First-principles data

* TiTaSi$_{4}$ (P2$_{1}$/m), (001)-plane biaxial strain: +1%: LAK density of states within about 0.4 eV of the Fermi level 0.365 states/eV per atom
* In (P6/mmm): PBEsol density of states within about 0.4 eV of the Fermi level 0.544 states/eV per atom
* TiV$_{4}$Si$_{3}$ (I4/mcm): LDA (remark: doubtful: the average over energy may be far from the value at the Fermi level itself, and can even change the other way) density of states within about 0.4 eV of the Fermi level 0.792 states/eV per atom
* Ta$_{2}$Re$_{2}$S$_{5}$Te$_{3}$ (Cm): LDA density of states within about 0.4 eV of the Fermi level 0.229 states/eV per atom